Calculated properties

formula; case; method; remark; energy relative to the bulk β (C2/m) phase and free H2O at 0 K [meV per cation]
freestanding 10-cation-layer (010) slab cleaved from bulk C2/m β-Ga2O3; reference cell for hkl: 12.2 × 3.0 × 5.8 Å, adsorbate loading per face: 10 H2O per 69 Å²; r²SCAN+rVV10; not checked against measurements; -230.0